DFT results

An O atom (neighbours Ga at 1.83 Å (which has 4 O), Zn at 1.94 Å (4 O), In at 2.10 Å (5 O); 3.05 Å from the defect) at an O vacancy (charge +2; the missing O was bonded to 1 In, 2 Ga and 1 Zn; nearest metals Ga at 2.1 Å, Ga at 2.2 Å, In at 2.7 Å, Ga at 3.0 Å and Zn at 3.1 Å) in amorphous indium gallium zinc oxide with an atomic ratio of In:Ga:Zn = 2:1:1 was studied in r2SCAN with half a core hole (remark: such values missed their lab check; a learned potential made the glass; includes a lasting rearrangement of the glass), where its shift of the onset of the O K-edge absorption (relative to the same atom without the defect) equals -0.13 eV and its shift of the centroid of the O K-edge absorption (relative to the same atom without the defect) equals 0.03 eV. gaseous HfClBr3 (name: tribromochlorohafnium) was studied in ωB97M-V//ωB97X-D3(BJ), where its change in the cation's energy on relaxing from the neutral's geometry equals -0.51 eV and its change in the anion's energy on relaxing from the neutral's geometry equals -0.51 eV. Within r²SCAN, a Zn atom (bonded to 4 O at 1.91 to 2.08 Å) in amorphous indium gallium zinc oxide with an atomic ratio of In:Ga:Zn = 1:1:2 (defect-free, quenched sample 4) (remark: such values missed their lab check; a learned potential made the glass; the sign means little, as η is near 1) is found to have a quadrupole coupling C_Q of ⁶⁷Zn of -24.6 MHz and a field-gradient asymmetry η of 0.93. the elementary step CH3N(C)CH2CNCH2* + O* → CH3N(C)CH2CNCH* + OH* on Ni(111) was studied in RPBE//rev-vdW-DF2, where its activation barrier from the separately adsorbed reactants equals 1.43 eV. Within r²SCAN, a Pd_{Hf} center in monoclinic hafnia (space group P2_1/c) (in its lowest form at each charge) (remark: not checked against measurements) is found to have a lowest principal value of the elastic dipole (positive if it expands the crystal) (charge -2, Fermi level at the valence band top) of 0.8 eV, a middle principal value of the elastic dipole (positive if it expands the crystal) (charge -2, Fermi level at the valence band top) of 8.7 eV and a highest principal value of the elastic dipole (positive if it expands the crystal) (charge -2, Fermi level at the valence band top) of 13.4 eV. The band of the bend of OH bonded to Sn (6 modes per cell) on hydroxylated rutile SnO2(110), with 4.7 terminal OH and 4.7 bridging OH per nm² (1.3 nm² cell) was studied in r2SCAN+rVV10 (remark: such values missed their lab check in r2SCAN+rVV10), where its harmonic wavenumber (intensity-weighted mean) equals 938 cm-1 and its harmonic wavenumber with D in place of H equals 691 cm-1. Within harmonic transition-state theory on RPBE//rev-vdW-DF2, the reaction Ru(CH3)Cp(CO)* → Ru(CH3)(CO)* + (Cp)* on Ru(0001) (remark: DFT didn't follow the whole path) is found to have a log10 of the forward rate constant in s⁻¹ (200 °C) of 5.3, a log10 of the forward rate constant in s⁻¹ (300 °C) of 6.7, a log10 of the forward rate constant in s⁻¹ (400 °C) of 7.6 and a log10 of the backward rate constant in s⁻¹ (300 °C, per site at unit coverages) of -0.5. Within rev-vdW-DF2, the reaction Al(C2H5)(Cp)* → Al(Cp)* + C2H5* on Al-terminated Al3Ti(110) (remark: the saddle has no imaginary mode on a rigid slab) is found to have a Al-C distance in the transition state (breaking bond) of 2.48 Å, a net Bader charge on the adsorbate in the transition state of -0.85 e and a zero-point correction to the forward barrier of -0.02 eV. Si impurity in titanium carbide (space group Fm-3m) (rich limits set by the pure elements or spontaneous vacancies, ignoring other compounds) was studied in optB86b-vdW on r2SCAN geometries (remark: the same calculation in r2SCAN missed its lab check), where its equilibrium activation energy of diffusion by C vacancies, from its most stable site (Ti-rich) equals 2.16 eV and its equilibrium activation energy of diffusion by C vacancies, from its most stable site (C-rich) equals 3.92 eV. the PH2* → PH* + H* step on ruthenium/silicon-terminated CsCl-type RuSi(110) was studied in rev-vdW-DF2 (remark: this method missed its lab check), where its activation barrier from the adsorbed reactant equals 0.73 eV. Within ωB97X-D3(BJ), gaseous Ir(hfac)(CO)⁻ (doublet, anion of: carbonyl(hexafluoroacetylacetonato)iridium) is found to have a Hirshfeld charge on the Ir atom of -0.14 e, a Hirshfeld charge on the hexafluoroacetylacetonato ligand of -0.57 e, a Hirshfeld charge on the carbonyl ligand of -0.29 e, a Hirshfeld spin population on the Ir atom of 0.96, a Hirshfeld spin population on the hexafluoroacetylacetonato ligand of 0.05 and a Hirshfeld spin population on the carbonyl ligand of -0.02. Within HSE, O vacancy in the vicinity of the a-InGaZn4O7/a-HfO2 interface (2.0 Å into the amorphous InGaZn4O7 from interface 2, at a site bonded to 1 Ga + 1 In + 2 Zn) (remark: one site in one model) is found to have a net spin moment (charge state 0) of 0.00 μB and a shortest distance across the vacancy, Ga-Zn (charge state 0) of 2.40 Å.